crystal & space group & functional & lattice constant a [Å] & density [g/cm³] & mean distance to the nearest neighbour [Å] & mean distance from Si to its 6 nearest neighbours [Å] \\
\hline
S₃SiSr & Pm-3m & r2SCAN & 4.654 & 3.491 & 2.520 & 2.327 \\